Formula & Space group & System & Theory & Result & measured \\
\hline
HgMg₃Te₄ & P4̄3m & - & GGA-PBEsol & atomic volume 34 A^3/atom & - \\
SiO₂ (110) surface & C222₁ & film 4.4 angstroms in thickness & DFT-LDA & computed bandgap 5.5 eV & bulk SiO2 (amorphous): band gap = 8.9 eV (approximate) \\
Cu4Br3Cl & P-43m & - & PET-OMAD-S+D3(BJ) (machine-learned potential) & transverse acoustic velocity vT in polycrystalline form 1.330 km s⁻¹; Debye temperature from elastic wave velocities 165.2 K & - \\
Mg3SSeTe & P3m1 & (11-20) surface, 4.2 Å film & GGA-PBEsol & mean nearest-neighbor separation 2.472 angstrom; separation of the film's two opposite outermost atomic planes 3.078 angstrom; shortest interatomic distance 2.364 angstrom & - \\
PdAu & P4/nmm & (100) surface, 8.6 Å film & DFT-LDA & electron work function 5.4 eV & - \\
Cu & - & (0001)-oriented film, slab thickness of about 13 Å & GGA-PBE & lattice parameter a 2.577 angstrom; mean nearest-neighbor separation 2.556 angstrom; z_max − z_min of the atomic positions 10.41 angstrom & - \\
CrTiS₄ & P2/m & ultrathin sheet, 1L nanosheet & rev-vdW-DF2 & formation enthalpy -1.0 eV atom⁻¹ & - \\
Nb₂Ta₂Sr₅O₁₅ & P3̄m1 & - & r2SCAN meta-GGA & CBM effective mass 0.77 m_0 & - \\
1T-TiSe2 & P-3m1 & neutral Se vacancy, under -3.6% of biaxial strain in the (0001) plane, 27-atom cell, Ti-rich & PBE+D3(BJ) & formation energy 0.9 eV & - \\
Pt₃Rb₂S₄ & Fmmm & - & GGA-PBEsol & directional harmonic mean hole mass ⟨1/mh*⟩⁻¹ 0.997 m_0; highest phonon frequency at q = 0 for the cell used in the calculation 390.9 cm^-1 & - \\
Al₄Zn₃Mg₃N₈ & C2 & - & r2SCAN meta-GGA & Mg–neighbour distance averaged over the 6 closest atoms 2.359 angstrom; Zn–neighbour distance averaged over the 6 closest atoms 2.271 angstrom & - \\
NbVCN (112̄0) surface & P3m1 & film 7.2 angstroms in thickness & GGA-PBEsol & density of electronic states g(E) within roughly 0.2 eV on either side of the Fermi level 0.811 states/eV per atom & - \\